Computed values

Task: estimate the DFT-r2SCAN result for tetragonal Ge1 Hf3 O8(001) [I-42m, #121] (terminated by 2 O over HfGe, from the bulk band edges).
Answer: ionization potential 8.01 eV

Task: estimate the DFT-HSE06 result for monoclinic P2 S6 Sr2(100) [P21/c, #14] (terminated by S over S and Sr, from the bulk band edges).
Answer: ionization potential 6.49 eV

Q: What does DFT-r2SCAN give for monoclinic Ag1 Au1 S4(110) [P2/c, #13] (terminated by S over S, from the bulk band edges)?
A: The ionization potential is 5.51 eV.

Task: estimate the DFT-r2SCAN result for the (001) surface of SrSi2B2O8 [Pnma] (ending in 2 Si over 3 O, from the bulk band edges).
Answer: ionization potential 7.87 eV

Q: What does DFT-HSE06 give for rhombohedral Na1 Nd1 S2(10-11) [R-3m, #166] (terminated by a half layer of Na over S, from the bulk band edges) (remark: 4f levels left out)?
A: The ionization potential is 5.75 eV.

Task: estimate the r2SCAN+rVV10 result for cubic Au3 Bi4 La3(211) [I-43d, #220] (terminated by Bi over La, from the bulk band edges).
Answer: ionization potential 4.15 eV

Task: estimate the DFT-HSE06 result for orthorhombic H1 O1 Rb1(110) [Cmc21, #36] (terminated by H over O, from the bulk band edges).
Answer: ionization potential 5.42 eV

Task: estimate the DFT-HSE06 result for monoclinic Co1 Ge1 S1(001) [P21/c, #14] (terminated by Ge over S, from the bulk band edges).
Answer: ionization potential 4.87 eV

Task: estimate the DFT-HSE06 result for monoclinic Cu2 Hg1 Se2 Si1 Te2(110) [C2, #5] (terminated by a half layer of Hg over Se, from the bulk band edges).
Answer: ionization potential 4.97 eV

Task: estimate the r2SCAN+rVV10 result for orthorhombic Ba2 In1 Sb1 Se5(100) [Cmc21, #36] (terminated by Ba2 In1 Sb1 Se5 over Ba2 In1 Sb1 Se5, from the bulk band edges).
Answer: ionization potential 4.59 eV

Q: What does DFT-HSE06 give for anti-K2NiF4-type Ba4Bi2O(001) (terminated by Ba over Bi, from the bulk band edges)?
A: The ionization potential is 3.67 eV.

Q: What does DFT-HSE06 give for the (001) surface of Ba3Ga3N5 [C2/c] (ending in half a plane of Ba over N, from the bulk band edges) (remark: The ionisation energy lies outside the usual range, so it may be wrong)?
A: The ionization potential is 1.93 eV.

Q: What does DFT-HSE06 give for tetragonal Bi1 Ga1 Ni2 Zr2(112) [I-42d, #122] (terminated by GaBi over 2 Ni, from the bulk band edges)?
A: The ionization potential is 5.08 eV.

Q: What does DFT-HSE06 give for the (10-14) surface of ZrNb3(PO4)6 [R3] (ending in ZrNbO4 over O, from the bulk band edges)?
A: The ionization potential is 5.21 eV.

Q: What does r2SCAN+rVV10 give for triclinic C2H5KN3O3PS2(001) [P-1, #2] (terminated by H over HS, from the bulk band edges)?
A: The ionization potential is 5.77 eV.

Q: What does DFT-HSE06 give for monoclinic Ba1 F2 Mn1 O4 P1(12-1) [P21/c, #14] (terminated by O over O, BaOF, O (out of OF) and P, from the bulk band edges)?
A: The ionization potential is 7.76 eV.

Q: What does r2SCAN+U give for orthorhombic Ba1 F4 Mn1(010) [Cmc21, #36] (terminated by F over F and Ba, from the bulk band edges)?
A: The ionization potential is 5.73 eV.

Q: What does r2SCAN+rVV10 give for orthorhombic Mn1 Sb2 Sr2(101) [Pnma, #62] (terminated by 2 Sr over 2 Mn, 2 Sr, Sb, 2 Sb, 2 Sr, 2 Sb, Sr2Sb2, SrSb2 and MnSb3, from the bulk band edges)?
A: The ionization potential is 2.95 eV.

Task: estimate the DFT-r2SCAN result for tetragonal Ag2 Ba1 F2 Se2 Sr1(100) [P4mm, #99] (terminated by SrAgSeF over BaAgSeF, from the bulk band edges).
Answer: ionization potential 4.59 eV

Q: What does DFT-HSE06 give for orthorhombic Bi1 Ca2 Na3 O6(010) [Fddd, #70] (terminated by O over Na3Ca2BiO4, from the bulk band edges)?
A: The ionization potential is 5.93 eV.

Task: estimate the DFT-HSE06 result for monoclinic H8 O8 Sn1 Sr2(100) [P21/c, #14] (terminated by H (out of OH) over O, H, O (out of OH) and Sr, from the bulk band edges).
Answer: ionization potential 7.25 eV

Q: What does r2SCAN+rVV10 give for monoclinic In1 Se2(11-2) [C2/m, #12] (terminated by 2 Se over In, from the bulk band edges)?
A: The ionization potential is 5.74 eV.

Q: What does DFT-r2SCAN give for rhombohedral F1 K1 O6 Te3(0001) [R-3, #148] (terminated by K over 3 O, from the bulk band edges)?
A: The ionization potential is 5.00 eV.

Task: estimate the r2SCAN+rVV10 result for the (010) surface of LaI3 [Cmcm] (ending in I over 2 I, from the bulk band edges).
Answer: ionization potential 6.17 eV